Simulation summary

GGA-PBEsol gives the (010) facet of barium calcium tungsten oxide Ba2CaWO6 [C2/m] (5.9 Å slab) a VBM depth below vacuum of 4.99 eV.